LC-ωPBE-D3(BJ)/SMD//B3LYP-D4 run on In-O bond breaking by acid hydrolysis (H₃O⁺, aqueous) in the In(OH)F(H₂O)-OIn(OH)₂(H₂O) cluster model of In₂O₃, 3 additional explicit water molecules, 1 M etchant, hydrolysis (remark: this method missed its lab check; includes the metal's uptake of water; the metal may hold too few waters; forms with a further bridge, which can be much lower, were left out) finished: free energy of the pre-reaction complex with respect to the isolated reactants at 25 °C = -86.2 kJ mol⁻¹, relative Gibbs free energy of the In–O cleavage TS at 25 °C (separated reactants = 0) = -47.5 kJ mol⁻¹, Gibbs energy ΔG of the post-reactive complex relative to the reactants at infinite separation (25 °C) = -66.9 kJ mol⁻¹
HSE06 on r2SCAN geometries run on AlAs (F-43m) with Be on 6.25% of the Al sites (1.4×10²¹ cm⁻³), periodic array of neutral dopants, at the undoped r2SCAN lattice, no spin-orbit coupling (remark: not checked against measurements) finished: number of valence-band holes per acceptor = 1, calculated energy gap of the pure host crystal = 2.085 eV
RPBE at r2SCAN's lattice run on wurtzite aluminum nitride, C-Hf pair (C_N–Hf_Al), charge 0, C3v symmetry, atom: the defect's C, with 3 Al and 1 Hf as neighbours finished: Einstein frequency along the stiffest axis (all other atoms fixed) = 756 1/cm
ωB97M-V//r2SCAN+rVV10 run on SiH2Cl2 adsorbed on bare GaSb(110), coverage 0.63 per nm², intact (remark: the same calculation in r2SCAN+rVV10 missed its lab check; at best metastable, as a reacted form is lower in r2SCAN+rVV10) finished: adsorption energy E_ads (negative = exothermic) = -0.57 eV
hybrid DFT (HSE06) run on diamond cubic silicon, Ge-Pt pair (Ge_Si–Pt_Si), total magnetic moment 1 μB for q = +1 and 0 μB for q = 0 (remark: the spin is unsure; the pair isn't bound at some charges) finished: total mass-weighted distortion ΔQ (+1/0) = 3.22 amu^½ Å, largest single-atom relaxation between charge states +1 and 0 = 0.21 angstrom
PBE0-D3(BJ)/SMD//B3LYP-D4 run on Si-Si bond cleavage in Si(SiH₃)(OH)₂-SiH₃ (a cluster model of silicon) by HF₂⁻ in aqueous solution, associative pathway, 2 additional explicit waters, etchant concentration 1 mol/L (remark: this method missed its lab check) finished: free energy of the pre-reaction complex with respect to the isolated reactants at 25 °C = 6.0 kJ mol⁻¹, relative Gibbs free energy of TS1 (Si-F bond forming and 2 H transfers, 25 °C, separated reactants set to zero) = 49.3 kJ mol⁻¹, Gibbs free energy of the first intermediate (adduct) relative to the separated reactants at 25 °C = 32.0 kJ mol⁻¹, Gibbs free energy ΔG at 25 °C of the second transition state, in which the Si–Si bond breaks, referenced to infinitely separated reactants = 57.3 kJ mol⁻¹, Gibbs free energy of the second intermediate (bond cleaved, new group on the central atom) relative to the separated reactants at 25 °C = 36.2 kJ mol⁻¹, Gibbs energy ΔG of the post-reactive complex relative to the reactants at infinite separation (25 °C) = -92.4 kJ mol⁻¹
LAK on r2SCAN geometries run on amorphous gallium zinc oxide with an atomic Ga:Zn ratio of 1:1, Zn atom (bonded to 4 O; 2.53 Å from the defect) at interstitial H (charge +1; as a hydroxyl; nearest metals Zn at 2.2 Å, Zn at 2.5 Å, Ga at 2.7 Å, Zn at 2.7 Å and Ga at 2.8 Å) (remark: such values missed their lab check; a learned potential made the glass; includes a lasting rearrangement of the glass) finished: ⁶⁷Zn quadrupolar coupling constant C_Q = 24.2 MHz
DFT (r2SCAN) run on H diffusion along the coincidence interface of Rh(111) with TiN(001), matched at 16:11 surface cells, rotated by 4.3°, TiN strained by 2.4% and -0.8% (remark: this method missed its lab check; an idealized interface) finished: Em(H_i) along [1̄01] = 0.26 eV, Em(H_i) along [12̄1] = 0.26 eV
PBEsol ΔSCF on r2SCAN+rVV10 geometries run on O(2×2)/Ru(0001) surface with hcp-site O at 1/4 ML coverage, N atom (in C8H20N2Si; bonded to H, C and Si, and to Ru of the surface) of reacted SiH2(NHtBu)2 (split into C8H20N2Si (on O and Ru) and 2 × H (on Ru)), adsorbed at a surface density of 0.57 × 10¹⁴ per cm² (remark: not checked against measurements; other products may be lower) finished: core-level N 1s binding-energy shift (relative to N bonded to H, C and Si in gaseous SiH2(NHtBu)2, after adding the adsorbate-free surface's work function) = 0.05 eV
hybrid DFT (HSE06) run on a Si dangling bond (backed by three O) near the interface of SiO2 on Si(110), 4.3 Å into the amorphous SiO2 from interface 2, total charge 0, reaction: Si-H + H′2 → Si-H′ + HH′ (remark: one path at one site in one model; this method missed its lab check) finished: energy of the reaction's starting structure, taking the isolated uncharged passivated site plus H₂ in vacuum as zero = 0.27 eV, final-state energy EFS measured from the neutral passivated site and gas-phase H₂ at infinite separation = 0.17 eV
HSE06 ΔSCF run on SiO₂ on (001)-oriented Si₀.₇₅Ge₀.₂₅ strained to match the silicon lattice, Si atom (bonded to 4 Si at 2.35 to 2.37 Å; 2.4 Å from the defect's centre; 2.0 Å into the Si0.75Ge0.25 from the interface) at a Si vacancy (charge -1; spin moment 1 μB; 3.4 Å into the Si0.75Ge0.25 from the interface) in a stack (remark: atoms' shifts narrowly missed their lab check; one small model of the interface; the alloy is an ordered stand-in; the mean of any spin-split line; atoms move off their sites; a bond of the stack has broken; the defect has rebonded away from its first site; the frozen core made Si's shifts 12% too large in test molecules) finished: Si 2p core-level shift relative to the same atom in the defect-free structure = -0.51 eV
r2SCAN on HSE06 geometries run on monoclinic hafnia (space group P2₁/c), C-Cu pair (C_O–Cuᵢ), charge 0, spin 1/2, on the O site with 4 Hf at a mean 2.20 Å, about C1 symmetry, nucleus: O with 1 Cu at 1.98 Å and 3 Hf at 2.11 to 2.20 Å, 3.04 Å from the atom with the most spin finished: e²qQ/h for ¹⁷O = -1.92 MHz, local spin population from Voronoi analysis = 0.018 electrons
rev-vdW-DF2 run on surface reaction Al(Me-amd)(CH₃)₂* ⟶ Al(CH₃)₂* + Me-amd* on a Co(0001) slab, Me-amd: N,N'-dimethylacetamidinate (remark: this method missed its lab check; the top lies below the separated reactants or products) finished: activation energy from the adsorbed reactant = 0.29 eV, TS energy vs. gas-phase reactant = -1.38 eV
r2SCAN molecular dynamics run on Br/Cu(110) at a coverage of 8.4 atoms/nm², recoil ejection of Br from the surface, 3.157 eV Br recoil perpendicular to and away from the surface, site 0.16 Å below the outermost atom, 5 Br–Cu surface bonds, cell area 0.72 nm², 0 K, one run (remark: may be off, as the trajectory didn't conserve energy well) finished: upward displacement of the Br atom at 21.55 fs = 0.58 angstrom, upward displacement of the Br atom at 39.99 fs = 1.02 angstrom, upward displacement of the Br atom at 65.42 fs = 1.56 angstrom, upward displacement of the Br atom at 95.85 fs = 2.09 angstrom, upward displacement of the Br atom at 125.35 fs = 2.51 angstrom, upward displacement of the Br atom at 167.2 fs = 3.02 angstrom
ωB97X-D3(BJ) run on protonolysis reaction Ga(CH₃)(OH)₂(g) + H₂O(g) → Ga(OH)₃(g) + CH₄(g) finished: entropy change of the reaction at 298 K and 1 bar = -28.7 J/(mol K), zero-point vibrational energy contribution to the heat of reaction = 2.9 kJ mol⁻¹
transition-state theory on r2SCAN+rVV10 run on a-As₂Se₃, reaction Se-Se + H2O → Se-OH + H-Se of one molecule with one Se-Se bond, one 2.36 Å target bond screened for a low TS, attacked Se coordinated by 1 Se and 1 As, leaving Se coordinated by 1 Se and 1 As at 99° to the bond (remark: not checked against measurements; a learned potential made the glass; may be several orders of magnitude too high; a higher saddle may lie on the way; no tunnelling or back reaction) finished: base-10 logarithm of the unimolecular rate constant in s⁻¹ for reaction of the pre-reactive complex at 25 °C = -10.3, log10 of the rate in s⁻¹, normalized per bond, at the equilibrium gas loading for 1 bar and 25 °C = -14.0
r2SCAN+rVV10 run on HfO₂ (polar orthorhombic Pca2₁) doped with Tb on 6.25% of the cation sublattice and charge-balanced by vacancies on 1.56% of O sites, at zero stress, one Hf₃₀Tb₂O₆₃ SQS realization, spatially uniform switching, roles of polar and spacer layers exchanged (remark: this method missed its lab check; another path to the same state is lower; real films switch at far lower fields) finished: intrinsic coercive field from max. dE/dP along the path, forward switching = 17.1 MV/cm, Ec (intrinsic, max. path slope, backward) = 14.5 MV/cm
HISS run on tungsten substituting for gallium near the interface of amorphous HfO₂ on amorphous InGa₃Zn₂O₈, z = 0.9 Å into a-InGa₃Zn₂O₈ (z = 0 at interface 2), bonding neighbors: 4 O (remark: one site in one model; one charge is only metastable; a charge may be bound only by the small cell) finished: thermodynamic charge-state transition energy (0/-1) measured from the valence band top of amorphous InGa₃Zn₂O₈ = 5.05 eV
rev-vdW-DF2 with HSE06 band edges run on Ge₄SeS₃ (space group P1̄), N-for-S substitution (N_S), ordered alloy, Wyckoff position 2i, CN = 3 (Ge), d_avg = 2.44 Å, Δμ = 0 relative to the pure elements (remark: not checked against measurements) finished: E_form (EF at midgap) = 1.55 eV, equilibrium charge state for a mid-gap Fermi level = -1 e
DFT (PBEsol) run on hydroxylated (101) face of α-cristobalite SiO₂ with 4.9 OH nm⁻² present as single silanols, band of the bend of OH bonded to Si (the higher in wavenumber of 2 such; one mode per cell) at the reacting site before the step O-Ru(C5H5)* + HCOOH → O-Ru(O2CH)* + CpH (earlier: RuCp2 binds at O-H and loses Cp as CpH), 1.6 nm² per periodic cell (remark: not checked against measurements) finished: IR intensity per cell with the field normal to the surface = 38 km/mol
r2SCAN-D4//ωB97X-D3(BJ) run on cleavage of the Cr(CO)₅–C₂H₄ bond in gas-phase Cr(C₂H₄)(CO)₅ (remark: not checked against measurements) finished: bond dissociation energy at 0 K = 1.24 eV
r2SCAN with HSE06 band edges + a hydrogenic model with r2SCAN's band mass run on GaAl₃P₄ (space group P4̄3m), Mg-for-Ga substitution (Mg_Ga), chemically ordered alloy, growth conditions giving the lowest formation energy, Δμ(Mg) = -1.25 eV, Δμ(Ga) = -0.86 eV with respect to elemental Mg and Ga (remark: not checked against measurements) finished: formation energy at the VBM for charge state 0 = 1.67 eV
PW6B95-D3(BJ)//ωB97X-D3(BJ) run on reactant complex of the gas-phase oxidative addition Rh(EtCp) + HI → RhH(EtCp)I, triplet state (remark: not checked against measurements) finished: ΔH_298 with respect to the isolated reactants = -77.6 kJ mol⁻¹
LAK with a full core hole on r2SCAN geometries run on amorphous In-Ga-Zn-O (In:Ga:Zn = 2:3:1), O atom (neighbours Ga at 1.86 Å (which has 4 O), Zn at 2.15 Å (5 O), In at 2.19 Å (5 O), In at 2.23 Å (6 O); 3.33 Å from the defect) at an O vacancy (charge 0; the missing O was bonded to 2 In and 2 Ga; nearest metals Ga at 1.7 Å, In at 1.9 Å, Ga at 2.6 Å, In at 2.7 Å and Ga at 3.6 Å), broadened by 1 eV, energy scale aligned to the experimental peak of ZnO (remark: such values missed their lab check; a learned potential made the glass) finished: leading-edge position of the O K-edge XAS at σ_abs = 0.25 Mb = 531.82 eV, E_centroid (O K-edge XAS, 528–548 eV) = 538.55 eV, position of the 1st of 4 absorption peaks at the O K edge = 533.5 eV, photon energy of O K-edge absorption peak 2 of 4 = 535.3 eV, oxygen K-edge NEXAFS peak position (3rd peak out of 4) = 539.2 eV, position of the 4th of 4 absorption peaks at the O K edge = 546.2 eV
hybrid DFT (HSE06) run on α-quartz GeO2 (space group P3121), Y on Ge's site next to a vacancy of O, charge 0, spin 1/2, about C1 symmetry, nucleus: Ge with 3 O at 1.77 to 1.82 Å, with the most spin (remark: this charge is never the stable one) finished: CQ(⁷³Ge) = 25.9 MHz, EFG asymmetry parameter η = 0.87, local spin population from Voronoi analysis = 0.528 electrons, integrated s spin density inside the atomic PAW sphere = 0.200 electrons, Np↑ − Np↓ in the atom's PAW sphere = 0.175 electrons, integrated d spin density inside the atomic PAW sphere = 0.003 electrons
rev-vdW-DF2 run on SiH₃N(CH₃)₂/Si-terminated TaSi₂(101̄2) with an F precoverage of 15.7 nm⁻², slab cell with a surface area of 1.53 nm² (remark: the surface itself rearranges; the layer rearranges into a lower form than its reference; it may split as it lands; the layer has a lower arrangement that the search missed; the search may have missed a lower arrangement of the layer; may include a further rebuilding of the surface) finished: net adsorbate charge (Bader partitioning of the electron density) = 0.16 e, adsorption-induced work function shift Δφ = -1.18 eV, ω_max of the adsorbate (harmonic) = 3041 1/cm
optB88-vdW on rev-vdW-DF2 geometries run on clean GaN(101̄0), ordered monolayer of the phosphonic acid C4H11O3P (R-PO(OH)2 → RPO3H* + H*, R = butyl, H* on a surface anion), 4.06 × 10¹⁴ molecules/cm², 2 per cell (remark: this kind of calculation missed its lab check; such changes were mostly too negative; protons moved, so the layer isn't quite the equation's product) finished: WF shift vs. uncoated substrate (flat-band vacuum-level step) = 0.43 eV
DFT (r2SCAN) run on amorphous indium zinc oxide with an atomic In:Zn ratio of 1:1, In atom (bonded to 6 O; 2.71 Å from the defect) at interstitial H (charge +1; as a hydroxyl; nearest metals In at 2.6 Å, In at 2.7 Å, In at 2.7 Å, In at 2.8 Å and In at 2.9 Å) (remark: not checked against measurements; a learned potential made the glass; without the cell's charged background, about 0.2 eV higher per unit of positive charge; with the core hole its sign may differ) finished: initial-state indium 1s core-electron binding energy minus its mean value in the film without defects = 0.04 eV, change in the atom's initial-state In 1s binding energy on introducing the defect = -0.07 eV
HSE06 on r2SCAN geometries run on amorphous Ga₂O₃, Ga atom (neighbours O at 1.81, 1.87, 1.88 and 1.93 Å; nearest metal Ga at 2.99 Å; 4.33 Å from the defect) at an O vacancy holding one H (charge 0; as H on metal; the missing O was bonded to 3 Ga; nearest metals Ga at 1.5 Å, Ga at 1.7 Å, Ga at 2.7 Å, Ga at 2.8 Å and Ga at 3.4 Å) (remark: a learned potential made the glass; this form is never the stable one in HSE06) finished: local s spin magnetization inside the PAW sphere = 0.004 electrons, np↑ − np↓ within the atomic PAW sphere = 0.004 electrons, on-site d spin population (PAW sphere) = 0.001 electrons
r2SCAN-D4/SMD//B3LYP-D4 run on aqueous cleavage of the Si-O bond of Si(OH)-O at a corner of the cube Si8O12, whose other corners bear H (a cluster model of SiO2) by HF2⁻, associative pathway, 3 additional explicit waters, etchant concentration 1 mol/L (remark: this method missed its lab check; the change with temperature is unreliable) finished: log10 of the pseudo-first-order Eyring rate constant per bond in s⁻¹ at 80 °C and 1 mol/L etchant = 4.1
rev-vdW-DF2 run on adsorbed AlH₃(N(CH₃)₃) on Al₃Sc(111) with mixed Al/Sc termination and a precoverage of 3.4 N(CH₃)₂ per nm², slab cell with a surface area of 1.16 nm² (remark: the layer rearranges into a higher form than its reference, and a lower one may exist; an adsorbed state may be short-lived) finished: maximum Al–H bond distance in the adsorbate = 1.75 angstrom
DFT (r2SCAN) run on niobium nitride (space group Fm3̄m), isotropic in-plane tensile strain, (111) orientation, out-of-plane lattice spacing optimized (remark: in r2SCAN the structure is unstable, or nearly so, even before it's strained) finished: strain along the plane normal under 0.8% biaxial strain = -1.1 %, strain along the plane normal under 2% biaxial strain = -2.4 %, strain along the plane normal under 4% biaxial strain = -4.4 %, strain along the plane normal under 6% biaxial strain = -6.3 %, strain along the plane normal under 8% biaxial strain = -8.2 %, strain along the plane normal under 10% biaxial strain = -10.4 %